{"formula": "α-cristobalite SiO2(101) with a single-silanol density of 4.9 nm⁻²", "case": "reaction Ge-O-H* + ZnEt2 → Ge-O-ZnEt* + C2H6 (next cycle's ligand exchange; following O-H* + GeCl4 → O-GeCl3* + HCl and then O-GeCl3* + H2O → O-GeCl2(OH)* + HCl and then O-GeCl2(OH)* + H2O → O-GeCl(OH)2* + HCl and then O-GeCl(OH)2* + H2O → O-Ge(OH)3* + HCl; the grafted Ge is bonded to one O of the surface), simulation cell of area 1.63 nm²", "xc": "transition-state theory on r²SCAN+rVV10", "remark": "this method missed its lab check on barriers", "log10 of the rate constant of crossing the barrier in s⁻¹ (from the adsorbed state, 300 °C)": 6.5, "log10 of the rate constant of crossing the barrier in s⁻¹ (from the adsorbed state, 400 °C)": 7.4}
{"formula": "Si(110) with each surface Si atom capped by one hydrogen atom", "case": "reaction Si-H* + InMe3 → Si-InMe2* + CH4 (ligand exchange on a hydrogen-ended surface), simulation cell of area 1.25 nm²", "xc": "transition-state theory on HSE06-D3(BJ)//r²SCAN+rVV10 with a CCSD(T) cluster correction", "remark": "not checked against measurements", "log10 of the rate constant of crossing the barrier in s⁻¹ (from the adsorbed state, 300 °C)": -0.8, "log10 of the rate constant of crossing the barrier in s⁻¹ (from the adsorbed state, 400 °C)": 1.2}
{"formula": "H-terminated Ge(001)-(2×1) except at the reaction site", "case": "reaction Ga(CH3)2* + H* → GaCH3* + CH4(g) (elimination from an adsorbed fragment; the group's CH3 leaves with the other site's H) at the two atoms of one dimer (Ge-Ga(CH3)2 and Ge-H), surface supercell of 2.56 nm²", "xc": "transition-state theory on ωB97M-V//r²SCAN+rVV10 with a CCSD(T) cluster correction", "remark": "not checked against measurements", "log10 of the rate constant of crossing the barrier in s⁻¹ (300 °C)": -4.7, "log10 of the rate constant of crossing the barrier in s⁻¹ (400 °C)": -2.1, "log10 of the rate constant of crossing the barrier in s⁻¹ (500 °C)": -0.2}